Computed values

| crystal | symmetry | case | theory | remark | result |
|---|---|---|---|---|---|
| 4H-SiC | - | B atom occupying a Si lattice site complexed with F in an interstitial position, minimum-energy configuration at every charge state | DD-r2SCAN | the pair may not be bound; not checked against measurements | lowest principal value of the force dipole tensor at defect charge q = -2, Fermi level at the top of the valence band (positive when it dilates the crystal) 1.7 eV; elastic dipole tensor, middle principal component, q = -2, E_F at VBM, positive if the defect expands the lattice 2.0 eV; highest principal component of the elastic dipole tensor, P_max (charge state -2, Fermi level at the valence band maximum, positive for expansion of the host) 11.3 eV |
| amorphous In-Ga-Zn-O (In:Ga:Zn = 5:1:3) | - | Zn atom (neighbours O at 1.89, 1.94, 1.99 and 2.02 Å; nearest metal Ga at 3.05 Å; 3.98 Å from the defect) at an O vacancy (charge +2; the missing O was bonded to 3 In and 1 Zn; nearest metals Zn at 2.1 Å, In at 2.5 Å, In at 2.8 Å, In at 2.9 Å and Zn at 3.2 Å) | LAK ΔSCF on r2SCAN geometries | not checked against measurements; a learned potential made the glass; includes a lasting rearrangement of the glass; without the cell's charged background, about 0.2 eV higher per unit of positive charge | ΔBE(Zn 2p) relative to the Zn mean in the defect-free film -0.15 eV |
| RuAl | No. 221 | [100] tensile deformation with full transverse and shear relaxation | DFT-PBEsol | not checked against measurements | ε_eng at peak tensile stress 15 % |
| TiSi2 | Fddd | interstitial Cl, with a the shortest axis and c the longest | RPBE + defect scattering theory | not checked against measurements; a host atom left its site as it relaxed | Tr(Δρ_0)/(3c) (c → 0) 30.6 μΩ cm per at.% |
| C2H4 on clean InP(110) | - | intact molecule, surface coverage 0.68 nm^-2 | HSE06-D3//r2SCAN+rVV10 | the same calculation in r2SCAN+rVV10 missed its lab check | ΔE_ads (negative means binding) -0.67 eV |
| amorphous In-Ga-Zn oxide (In:Ga:Zn = 2:2:1) | - | Ga atom (bonded to 4 O; 3.01 Å from the defect) at interstitial H (charge -1; as H on metal; nearest metals In at 1.9 Å, In at 2.0 Å, Ga at 2.8 Å, Ga at 3.0 Å and In at 3.3 Å) | DFT-r2SCAN | such values missed their lab check; a learned potential made the glass; usually not the lowest form at this charge | ⁷¹Ga quadrupolar coupling constant C_Q 14.0 MHz; quadrupolar asymmetry parameter η_Q 0.85 |
| cyclopentadiene adsorbed on Al/Sc-terminated Al3Sc(111) | - | - | optB88-vdW//rev-vdW-DF2 | the same calculation in rev-vdW-DF2 missed its lab check | binding energy to the surface (negative if bound) -1.20 eV; formation energy w.r.t. CH4(g) + H2(g) 4.77 eV |
| gaseous BI2⁺ | - | singlet, cation of: boron diiodide | ωB97X-D3(BJ) | - | harmonic vibrational frequency of mode 1 of 4 (ascending order) 234 cm⁻¹; harmonic vibrational frequency of mode 2 of 4 (ascending order) 235 cm⁻¹; harmonic vibrational frequency of mode 3 of 4 (ascending order) 236 cm⁻¹; harmonic vibrational frequency of mode 4 of 4 (ascending order) 1121 cm⁻¹ |
| hydroxylated monoclinic HfO2(-111) (2.3 terminal OH and 2.3 bridging OH per nm²) with adsorbed SiBr4 | - | intact molecule, surface coverage 0.76 nm^-2 | HSE06-D3//r2SCAN+rVV10 | not checked against measurements; partly dissociated, with a bond stretched by over 18%; distant slab atoms move, so it may depend on the cell's size; at best metastable, as a reacted form is lower in r2SCAN+rVV10 | ΔE_ads (negative means binding) -2.07 eV |
| Ga-Zn-O in the amorphous phase (Ga:Zn at. ratio 5:1) | - | O atom (bonded to 3 Ga at 1.91 to 2.00 Å), quenched structure 1, no defects | DFT-r2SCAN | such values missed their lab check; a learned potential made the glass | ¹⁷O C_Q 3.20 MHz; quadrupolar asymmetry parameter η_Q 0.29 |
| TiN(111), with a full layer of O in the places of the next N, and H on one O in three | - | surface Ti atom (bonded to 3 O, and to 2 F and Cl of the adsorbate; 1.2 Å above the adsorbate-free surface's top heavy atom) beside reacted ClF3 (split into Cl (on Ti), 2 × F (on Ti) and HF (with H from the slab, with no bond to the surface)), coverage 1.08 per nm² | RPBE ΔSCF on r2SCAN+rVV10 geometries | its lab check passed, but had no case like this; an idealized termination; other products may be lower | Ti 2p3/2 CLS relative to the substrate component 1.82 eV |
| dipolar dissociation (DD) channel e⁻ + ZnCl(OH) → [OH]⁻ + [ZnCl]⁺ + e⁻ (gas phase) | - | - | r2SCAN-D4//ωB97X-D3(BJ) | not checked against measurements | 0 K thermochemical limit for the reaction 11.54 eV |
| a-SiO2 with an OH site density of 4.1 sites/nm² | - | reaction O-[C4H12NSi]* + Ru(EtCp)(dmpd) → O-Ru(EtCp)* + [C4H12NSi]dmpd (Ru(EtCp)(dmpd) = (2,4-dimethylpentadienyl)(ethylcyclopentadienyl)ruthenium) at a full inhibitor layer of bis(dimethylamino)dimethylsilane (bound by SiMe2(NMe2)2 + H* → SiC4H12N* + C2H7N; 2.1 per nm²), cell footprint 1.45 nm² | ωB97M-V//r2SCAN+rVV10 | not checked against measurements; from a constrained structure, not a true saddle; one patch of a glass that a learned potential made; the slab has a lower form | E_TS relative to the separated reactants 2.97 eV; surface reaction barrier starting from the adsorbed state 3.90 eV |
| W at the coincidence interface of Ru(0001) with Al-terminated α-Al2O3(0001) | - | one impurity atom per 0.76 nm², near-coincidence match of 3:1 surface cells, in-plane rotation 30°, misfit accommodated by straining Al2O3 -1.6% and -1.6% | DFT-r2SCAN | this method missed its lab check; an idealized interface, with no sites tried inside the Al2O3; the cell's two interfaces act on each other across the thin layer | Rice-Wang change in cleavage work per impurity atom (negative when embrittling), impurity left on the Ru side of the cleaved interface 0.05 eV; change in ideal work of separation per area, solute remaining on the Ru surface 0.01 J/m2 |
| HfZrO4 | Pc | C on O's site next to interstitial H, polar orthorhombic phase, Hf and Zr in alternate (001) planes, charge +1, on the O site with 2 Zr at 2.04 to 2.16 Å and 1 Hf at 2.13 Å | DFT-r2SCAN | such values missed their lab check | initial-state ΔE_B(O 1s) w.r.t. perfect crystal (one atom at r = 2.9 Å from defect center, higher-valued of 2 site types at this r) 0.27 eV; initial-state chemical shift of the oxygen 1s binding energy for one atom 3.2 Å from the centre of the defect, referenced to the perfect lattice 0.08 eV; initial-state chemical shift of the oxygen 1s binding energy for one atom 3.8 Å from the centre of the defect, referenced to the perfect lattice 0.30 eV; initial-state chemical shift of the oxygen 1s binding energy for one atom 4.4 Å from the centre of the defect, referenced to the perfect lattice 0.32 eV; initial-state chemical shift of the oxygen 1s binding energy for one atom 4.6 Å from the centre of the defect, referenced to the perfect lattice 0.40 eV |
| diamond cubic Si | Fd-3m | Ag on Si's site, charge 0, spin 1/2, about Cs symmetry, nucleus: Si with 4 Si at 2.35 to 2.36 Å, 3.78 Å from the atom with the most spin, mean of 4 alike | r2SCAN on HSE06 geometries | not the lowest state that a search found; not HSE06's ground state; may be spin-contaminated; sensitive to the k-mesh | ∫(ρ↑ − ρ↓) dV over the atom's Voronoi cell 0.033 electrons |